Calculated properties

Q: What does PBEsol+U give for alpha-Cr2O3?
A: The magnetization M is 0.0 μB per atom.

Task: estimate the DFT (r2SCAN) result for Ca2V2CrO8 [C2/m].
Answer: magnetization M 0.3 μB per atom

Task: estimate the PBE+U result for MgFeGaO4 [Ccc2].
Answer: magnetization M 0.0 μB per atom

Task: estimate the DFT (PBE) result for B2 CoTi [Pm-3m].
Answer: magnetization M 0.4 μB per atom

Task: estimate the DFT-LDA result for LiLaVAs2 [Pmmm] (under biaxial strain of +3.6% in the (100) plane).
Answer: magnetization M 0.4 μB per atom

Task: estimate the DFT (PBE) result for Mo3Co3B [Fd-3m].
Answer: magnetization M 0.4 μB per atom

Task: estimate the DFT (PBEsol) result for rutile VO2.
Answer: magnetization M 0.3 μB per atom

Task: estimate the DFT (PBEsol) result for Ce3Tl [Pm-3m] (under biaxial strain of +2% in the (001) plane).
Answer: magnetization M 0.6 μB per atom